Q: What does HSE06 give for scheelite-type KIO₄?
A: The ΔHf is -0.6 eV/atom.
Experiment gives KIO4 (I41/a) a formation enthalpy of -467.23 kJ/mol (298 K).

Task: estimate the PBEsol result for La₃Co₄Si₄ [I4̄3m].
Answer: ΔHf -0.7 eV/atom

Task: estimate the r²SCAN+rVV10 result for hexagonal antiperovskite Ba₃SbN.
Answer: ΔHf -1.1 eV/atom

Q: What does r2SCAN give for LiGa(PO₄)F [P1̄]?
A: The ΔHf is -2.5 eV/atom.

Task: estimate the r2SCAN result for NbSi [Fm3̄m] (non-spin-polarized).
Answer: ΔHf -0.2 eV/atom

Q: What does r²SCAN+rVV10 give for Ba₂GeN [P2₁/c]?
A: The ΔHf is -0.7 eV/atom.

Task: estimate the r2SCAN result for Ca₂Au₃As [Fmmm].
Answer: ΔHf -0.8 eV/atom

Task: estimate the r2SCAN result for ordered W₀.₅Mo₀.₅ [Fd3̄m].
Answer: ΔHf 0.0 eV/atom